Computed values

We ran HSE06-D3(BJ)//r²SCAN+rVV10 on the reaction O-H* + AlMe3 → O-AlMe2* + CH4 (first ligand exchange) on AlN(10-10), with one OH on each top Al and one H on each top N (0.93 nm² cell) and found that its theoretical gap of the thin slab with its surface states (before the step) is 5.85 eV, its highest occupied level of the slab (before the step, relative to vacuum) is -7.55 eV, its lowest unoccupied level of the slab (before the step, relative to vacuum) is -1.69 eV, its theoretical gap of the thin slab with its surface states (at the transition state) is 4.22 eV, its theoretical gap of the thin slab with its surface states (after the step, with any gaseous product gone) is 4.51 eV and its highest occupied level of the slab (after the step, with any gaseous product gone, relative to vacuum) is -6.68 eV.